We ran PBEsol ΔSCF on r2SCAN+rVV10 geometries on a surface W atom (bonded to H, O and 10 W, and to S of the adsorbate; 1.1 Å below the adsorbate-free surface's top heavy atom) beside the adsorbed product of the step H2S → SH* + H* (H2S dissociates at a bond to H) on W(110) with half a monolayer of O adsorbed at three-fold hollows in a (2×1) pattern (coverage 0.88 per nm²) (remark: its lab check passed, but had no case like this; the product may have lower forms) and found that its W 4f7/2 BE (vs. EF, one-point calibration to experiment) is 31.67 eV and its W 4f7/2 core-level shift with respect to the substrate line is 0.28 eV.